First-principles data

PBEsol on r2SCAN geometries predicts that silicon at an interstitial site in cubic Ta [Im-3m] (remark: not checked against measurements) has a dissolution energy of Si, referenced to bulk Si of 2.53 eV.